Ti₄MnAu₃ (space group P4/mmm, tetragonal) by DFT (PBEsol) => lattice constant a 2.957 Å, lattice constant c 14.19 Å
ScZrP₂ (space group P4/mmm, tetragonal), B(P) center (next to 2 Sc and 4 Zr), 1/16 substitution by DFT (r2SCAN) => lattice constant a 3.734 Å, lattice constant c 5.275 Å, mean distance from the doped site to its 6 nearest neighbours 2.497 Å, change in volume per atom -1.105 %
V₅RhPt₄ (space group P4/mmm, tetragonal), Zn(Pt) center (site 1 of 2), x_Zn = 12.5% by DFT (r2SCAN) => lattice constant a 2.688 Å, lattice constant c 19.17 Å, mean distance from the doped site to its 12 nearest neighbours 2.705 Å, change in volume per atom -0.237 %
Ruddlesden-Popper Ba₂ZrO₄ (space group I4/mmm, tetragonal), Pt(Zr) center, 1/5 substitution by DFT (r2SCAN) => lattice constant a 4.158 Å, lattice constant c 13.46 Å, mean distance from the doped site to its 6 nearest neighbours 2.049 Å, change in volume per atom -1.933 %